Simulation summary

| Crystal | Space group | Method | Result | lab value |
|---|---|---|---|---|
| SrPdSb | #187 | r²SCAN+rVV10 | bare plasma frequency ω$_{pl}$ 4.75 eV; root mean square (RMS) electron velocity on the Fermi surface 6.97 ×10⁵ m/s; ρ·λ 16.1 ×10⁻¹⁶ Ω m²; smallest intraband plasma frequency 3.03 eV; maximum plasma frequency 5.41 eV; ρλ along the most favorable axis 13.6 ×10⁻¹⁶ Ω m² | - |
| Fr$_{3}$Sb | #194 | r²SCAN+rVV10 | bare plasma frequency ω$_{pl}$ 0.42 eV; root mean square (RMS) electron velocity on the Fermi surface 2.63 ×10⁵ m/s; smallest intraband plasma frequency 0.40 eV; maximum plasma frequency 0.47 eV; ρλ along the most favorable axis 927 ×10⁻¹⁶ Ω m² | - |
| TaRu$_{2}$ | #65 | DFT-r2SCAN | bare plasma frequency ω$_{pl}$ 6.31 eV; root mean square (RMS) electron velocity on the Fermi surface 4.88 ×10⁵ m/s; ρ·λ 6.62 ×10⁻¹⁶ Ω m²; smallest intraband plasma frequency 4.54 eV; maximum plasma frequency 7.06 eV; ρλ along the most favorable axis 5.17 ×10⁻¹⁶ Ω m² | - |
| AgGa$_{2}$Se$_{4}$ | #111 | r²SCAN+rVV10 | bare plasma frequency ω$_{pl}$ 2.69 eV; root mean square (RMS) electron velocity on the Fermi surface 3.77 ×10⁵ m/s; ρ·λ 26.9 ×10⁻¹⁶ Ω m²; smallest intraband plasma frequency 1.07 eV; maximum plasma frequency 3.20 eV; ρλ along the most favorable axis 19.6 ×10⁻¹⁶ Ω m² | - |
| TbCoSn | Pnma | DFT-r2SCAN | bare plasma frequency ω$_{pl}$ 1.50 eV; root mean square (RMS) electron velocity on the Fermi surface 1.94 ×10⁵ m/s; ρ·λ 47.1 ×10⁻¹⁶ Ω m²; smallest intraband plasma frequency 1.40 eV; maximum plasma frequency 1.58 eV; ρλ along the most favorable axis 45.4 ×10⁻¹⁶ Ω m² | - |
| CeAgAs2 | P4/nmm | DFT-r2SCAN | bare plasma frequency ω$_{pl}$ 2.64 eV; root mean square (RMS) electron velocity on the Fermi surface 2.21 ×10⁵ m/s; ρ·λ 28.2 ×10⁻¹⁶ Ω m²; smallest intraband plasma frequency 0.49 eV; maximum plasma frequency 3.21 eV; ρλ along the most favorable axis 19.5 ×10⁻¹⁶ Ω m² | - |
| CaRh$_{2}$B$_{2}$ | #70 | DFT-r2SCAN | bare plasma frequency ω$_{pl}$ 2.32 eV; root mean square (RMS) electron velocity on the Fermi surface 4.39 ×10⁵ m/s; ρ·λ 41.9 ×10⁻¹⁶ Ω m²; smallest intraband plasma frequency 1.81 eV; maximum plasma frequency 2.61 eV; ρλ along the most favorable axis 33.2 ×10⁻¹⁶ Ω m² | - |
| Sc$_{2}$Co$_{3}$Ir | #166 | DFT-r2SCAN | bare plasma frequency ω$_{pl}$ 3.58 eV; root mean square (RMS) electron velocity on the Fermi surface 3.14 ×10⁵ m/s; ρ·λ 13.9 ×10⁻¹⁶ Ω m²; smallest intraband plasma frequency 3.49 eV; maximum plasma frequency 3.62 eV; ρλ along the most favorable axis 13.7 ×10⁻¹⁶ Ω m² | - |
| Mg$_{2}$Rh$_{3}$Ga$_{5}$ | #15 | DFT-r2SCAN | bare plasma frequency ω$_{pl}$ 3.38 eV; root mean square (RMS) electron velocity on the Fermi surface 4.34 ×10⁵ m/s; ρ·λ 20.5 ×10⁻¹⁶ Ω m²; smallest intraband plasma frequency 2.42 eV; maximum plasma frequency 4.25 eV; ρλ along the most favorable axis 14.4 ×10⁻¹⁶ Ω m² | - |
| PdZnIn | #63 | DFT-r2SCAN | bare plasma frequency ω$_{pl}$ 6.28 eV; root mean square (RMS) electron velocity on the Fermi surface 9.70 ×10⁵ m/s; ρ·λ 12.7 ×10⁻¹⁶ Ω m²; smallest intraband plasma frequency 5.02 eV; maximum plasma frequency 7.44 eV; ρλ along the most favorable axis 9.95 ×10⁻¹⁶ Ω m² | - |
| hcp Zn | - | DFT-r2SCAN | bare plasma frequency ω$_{pl}$ 9.09 eV; root mean square (RMS) electron velocity on the Fermi surface 15.6 ×10⁵ m/s; ρ·λ 9.77 ×10⁻¹⁶ Ω m²; smallest intraband plasma frequency 8.21 eV; maximum plasma frequency 10.63 eV; ρλ along the most favorable axis 7.53 ×10⁻¹⁶ Ω m² | plasma energy = 10 eV |
| WNi$_{2}$Rh$_{6}$ | #12 | DFT-r2SCAN | bare plasma frequency ω$_{pl}$ 3.99 eV; root mean square (RMS) electron velocity on the Fermi surface 2.86 ×10⁵ m/s; ρ·λ 9.67 ×10⁻¹⁶ Ω m²; smallest intraband plasma frequency 3.84 eV; maximum plasma frequency 4.14 eV; ρλ along the most favorable axis 9.10 ×10⁻¹⁶ Ω m² | - |
| anti-CdI2-type Ti$_{2}$O | - | DFT-r2SCAN | bare plasma frequency ω$_{pl}$ 3.79 eV; root mean square (RMS) electron velocity on the Fermi surface 4.64 ×10⁵ m/s; ρ·λ 16.3 ×10⁻¹⁶ Ω m²; smallest intraband plasma frequency 3.19 eV; maximum plasma frequency 4.76 eV; ρλ along the most favorable axis 11.4 ×10⁻¹⁶ Ω m² | - |
| Cu4AgZn8 | I4/mmm | DFT-r2SCAN | bare plasma frequency ω$_{pl}$ 5.67 eV; root mean square (RMS) electron velocity on the Fermi surface 9.22 ×10⁵ m/s; ρ·λ 15.0 ×10⁻¹⁶ Ω m²; smallest intraband plasma frequency 5.50 eV; maximum plasma frequency 5.75 eV; ρλ along the most favorable axis 14.9 ×10⁻¹⁶ Ω m² | - |
| Ru$_{3}$PdAl$_{4}$ | #47 | DFT-r2SCAN | bare plasma frequency ω$_{pl}$ 5.22 eV; root mean square (RMS) electron velocity on the Fermi surface 5.53 ×10⁵ m/s; ρ·λ 12.2 ×10⁻¹⁶ Ω m²; smallest intraband plasma frequency 4.66 eV; maximum plasma frequency 5.69 eV; ρλ along the most favorable axis 10.8 ×10⁻¹⁶ Ω m² | - |
| FeNi$_{2}$ | #12 | DFT-r2SCAN | bare plasma frequency ω$_{pl}$ 6.13 eV; root mean square (RMS) electron velocity on the Fermi surface 4.62 ×10⁵ m/s; ρ·λ 8.99 ×10⁻¹⁶ Ω m²; smallest intraband plasma frequency 5.99 eV; maximum plasma frequency 6.34 eV; ρλ along the most favorable axis 8.35 ×10⁻¹⁶ Ω m² | - |